{"formula": "pristine Ru(0001) against a methylated amorphous SiO2 model of SiOCH bearing 2.8 Si-CH3 and 1.4 OH groups per nm²", "case": "initial uptake of tricarbonyl(1,3-cyclohexadiene)ruthenium after the inhibitor 3-hexyne (100 Pa; a full layer wherever it stays), gas-phase precursor at a pressure of 10 Pa", "xc": "transition-state theory on optB88-vdW//r2SCAN+rVV10 (no better than guessing on published processes)", "remark": "r2SCAN+rVV10 missed its lab check on sticking probabilities; first steps on ideal surfaces, not a film's selectivity; one patch of a glass that a learned potential made; the limits are for a further step that takes 1 s or no time; the slab may have a lower form; this approach missed its lab check on selectivity; uptake on Ru(0001) is rough", "lower bound on log10(r_uptake on Ru(0001) / r_uptake on SiOCH) at 150 °C": -9.3, "lower bound on log10(r_uptake on Ru(0001) / r_uptake on SiOCH) at 250 °C": -7.8, "lower bound on log10(r_uptake on Ru(0001) / r_uptake on SiOCH) at 350 °C": -7.8, "log10(uptake rate on Ru(0001) / uptake rate on SiOCH) at 150 °C, upper limit": -7.7, "log10(uptake rate on Ru(0001) / uptake rate on SiOCH) at 250 °C, upper limit": -5.9, "log10(uptake rate on Ru(0001) / uptake rate on SiOCH) at 350 °C, upper limit": -5.3}